{"formula": "pristine ruthenium (0001) substrate", "case": "surface Ru atom (bonded to H and 9 Ru, and to Si of the adsorbate; 0.1 Å above the adsorbate-free surface's top heavy atom; one of 3 alike) beside intact adsorbed SiH3, at a coverage of 0.99/nm²", "xc": "r2SCAN on r2SCAN+rVV10 geometries", "remark": "at best metastable, as a reacted form is lower", "Bader charge on Ru in the ground state [e]": -0.14, "Bader charge of Ru with the core hole (hole charge included) [e]": -0.41}